{"compound": "wurtzite-structure Al0.75Sc0.25N containing 4.17 at.% zinc and 4.17 at.% silicon relative to total cations", "system": "zero stress, single Al32Sc12Si2Zn2N48 SQS, monodomain state", "method": "DFT-r2SCAN", "remark": "not checked against measurements", "piezoelectric stress constant e33 [C/m2]": 2.12, "piezoelectric stress constant e31 [C/m2]": -0.67, "piezoelectric stress constant e15 [C/m2]": -0.27, "substrate-clamped piezoelectric coefficient (e31,f) [C/m2]": -1.73}
{"compound": "gas-phase reaction Hf(NHMe)(NMe2)3 → Hf(NMe2)3 + NHMe", "method": "a collision-limit estimate on ωB97M-V//PBE0-D3(BJ)", "remark": "not checked against measurements", "upper bound on log10(k∞/s⁻¹) at 200 °C": -27.2, "upper bound on log10(k∞/s⁻¹) at 300 °C": -19.2, "upper bound on log10(k∞/s⁻¹) at 400 °C": -13.6}